Computed values

Within r²SCAN ΔSCF on r²SCAN+rVV10 geometries, a surface Si atom (bonded to 3 N, and to Xe of the adsorbate; 0.4 Å below the adsorbate-free surface's top heavy atom) beside reacted XeF2 (split into Xe (on Si) and 2 × F (on Si)) on bare (0001)-oriented β-Si3N4 surface (areal coverage of 0.67 per square nanometer) (remark: its lab check passed, but had no case like this; the surface is metastable, as it has a lower form; other products may be lower; less sure, as electrons probably drifted into a level that the hole pulls down) is found to have a core-level Si 2p3/2 binding energy (from the vacuum level of the adsorbate-free surface, calibrated to one measured line) of 107.24 eV, a core-level Si 2p3/2 binding-energy shift (relative to the substrate's own line) of 0.43 eV and a final-state (screening) part of the Si 2p3/2 shift (relative to the substrate's own line) of -0.19 eV.